DFT results

rock-salt MgO with 6 Be for Mg in 16 formula units, lowest arrangement found, stress-free, space group P1, pseudocubic axes a ≤ b ≤ c, single domain at 0 K and fixed strain / LDA (remark: the same calculation in r2SCAN+rVV10 missed its lab check; the rock-salt cell is probably only metastable; the rock-salt cell is far from its ideal form; r2SCAN+rVV10 misses the rise in permittivity seen in real (Be,Mg)O films) / highest principal static permittivity: 20.8